LAK on r2SCAN geometries run on amorphous-phase InGaZnO4, O atom (bonded to 1 In and 2 Ga; 2.90 Å from the defect) at an O vacancy holding two H (charge 0; as one H on metal and a hydroxyl; the missing O was bonded to 3 In; nearest metals In at 2.0 Å, In at 2.2 Å, In at 2.3 Å, Zn at 3.0 Å and In at 3.2 Å) (remark: such values missed their lab check; a learned potential made the glass; includes a lasting rearrangement of the glass) finished: ¹⁷O quadrupolar coupling constant C_Q = 4.94 MHz
HSE06 on r2SCAN geometries run on amorphous mixed oxide of indium, gallium and zinc in the atomic proportions 2:1:2, O atom (neighbours Ga at 1.80 Å (which has 4 O), Ga at 1.89 Å (3 O), Zn at 1.95 Å (5 O); 3.0 Å from the defect) at an O vacancy with one H 3.2 Å away (charge -1; as H on metal; the missing O was bonded to 1 In, 1 Ga and 2 Zn; the metals nearest to the vacant site are Ga at 1.5 Å, In at 1.9 Å, Zn at 2.2 Å, In at 3.0 Å and In at 3.6 Å) (remark: such values missed their lab check; a learned potential made the glass; metals trap two of the electrons, and in HSE06 such forms are almost never as stable as charge +1) finished: ¹⁷O quadrupolar coupling constant C_Q = 5.05 MHz, quadrupolar asymmetry parameter ηQ = 0.47
LAK on r2SCAN geometries run on amorphous In-Ga-Zn oxide (In:Ga:Zn = 1:2:1), O atom (bonded to 1 In, 2 Ga and 1 Zn at 1.92 to 2.15 Å), defect-free, quenched sample 8 (remark: such values missed their lab check; a learned potential made the glass; the sign means little, as η is near 1) finished: ¹⁷O quadrupolar coupling constant C_Q = -1.47 MHz
LAK on r2SCAN geometries run on amorphous mixed oxide of indium, gallium and zinc in the atomic proportions 3:1:1, O atom (bonded to 1 In, 1 Ga and 1 Zn at 1.87 to 2.03 Å), pristine structure from quench run 8 (remark: such values missed their lab check; a learned potential made the glass) finished: ¹⁷O quadrupolar coupling constant C_Q = 4.32 MHz